{"compound": "KAg2ReBr8", "space_group": "P-1", "method": "r2SCAN+rVV10", "magnitude of the spin contribution to the rhenium magnetic moment in the presence of SOC [Bohr magnetons]": 1.82}
{"compound": "NpNbO4", "space_group": "C2/c, no. 15", "method": "r2SCAN+U", "magnitude of the spin contribution to the neptunium magnetic moment in the presence of SOC [Bohr magnetons]": 3.31}
{"compound": "AgPd2AuF8", "space_group": "P-1", "method": "r2SCAN+rVV10", "magnitude of the spin contribution to the silver magnetic moment in the presence of SOC [Bohr magnetons]": 0.38, "magnitude of the spin contribution to the gold magnetic moment in the presence of SOC [Bohr magnetons]": 0.48}
{"compound": "CrNiIr", "space_group": "Imm2, no. 44", "method": "r2SCAN", "magnitude of the spin contribution to the chromium magnetic moment in the presence of SOC [Bohr magnetons]": 2.22, "magnitude of the spin contribution to the nickel magnetic moment in the presence of SOC [Bohr magnetons]": 0.23, "magnitude of the spin contribution to the iridium magnetic moment in the presence of SOC [Bohr magnetons]": 0.16}
{"compound": "Rb2SrNpO4", "space_group": "P2/m, no. 10", "method": "r2SCAN", "magnitude of the spin contribution to the neptunium magnetic moment in the presence of SOC [Bohr magnetons]": 2.43, "spin contribution to the total magnetic moment with SOC [μB per formula unit]": 2.87}
{"compound": "RbNpSbO6", "space_group": "Imma, no. 74", "method": "r2SCAN+U", "magnitude of the spin contribution to the neptunium magnetic moment in the presence of SOC [Bohr magnetons]": 0.97}
{"compound": "K2CeYTe4", "space_group": "P2/m, no. 10", "method": "r2SCAN+rVV10", "magnitude of the spin contribution to the cerium magnetic moment in the presence of SOC [Bohr magnetons]": 1.03}
{"compound": "C6H18MnN4Se3Sn", "space_group": "P-1", "method": "r2SCAN+rVV10", "magnitude of the spin contribution to the manganese magnetic moment in the presence of SOC [Bohr magnetons]": 4.16}